Computed values

Formula, System, Theory, Remark, Substitution energy E_sub [eV]
Sb4S3Te3, "Pb substituting for Sb (site 2 of 2) in a sheet, 1 in 8", optB88-vdW, doubtful, -0.21